{"formula": "CsTaP2O8", "sg": "C2/m", "case": "N substituting for O (site 2 of 3), 1 in 24", "xc": "HISS", "calculated widest gap near the Fermi level [eV]": 3.751, "calculated gap between filled and empty levels [eV]": 3.751, "net spin moment of the cell [μB]": 1, "largest spin moment on one atom [μB]": 0.556}
{"formula": "GaAlSe3", "case": "Va_Se[0] (next to 2 Al and 1 Ga) in a sheet, 60-atom host supercell", "xc": "DFT (PBEsol)", "calculated widest gap near the Fermi level [eV]": 1.484, "calculated gap between filled and empty levels [eV]": 1.484}